Calculated properties

formula & symmetry & system & functional & remark & result \\
\hline
Sm(IO3)3 & P21/c & O vacancy (VO), 4e (0.23, 0.21, 0.83) & DD-RSH-CAM & further charges may be stable; 4f levels left out & (+2/+1) CTL above the VBM 2.64 eV; (+2/+1) CTL below the CBM 3.82 eV; (+1/0) CTL above the VBM 2.99 eV; donor ionization energy (+1/0) 3.47 eV \\
HfSiO4 & I41/amd & Ti on Hf's site next to a vacancy of Hf & PBE0 & the host may rearrange around Ti_Hf–v_Hf(+2); the host may rearrange around v_Hf(+2) & binding energy (positive means attraction) for Ti(Hf)^× + V(Hf)^•• → (Ti(Hf)-V(Hf))^•• 0.71 eV \\
4H-SiC & P63mc & S on C's site next to interstitial H & HSE06 & S_C–H_i(+3) is lower with its parts further apart & total magnetic moment in charge state +3 0 μ_B \\
YRh4Ga2Al & R-3m & (0001) surface, ending in half a plane of Y over Rh & r2SCAN & - & work function φ 2.55 eV \\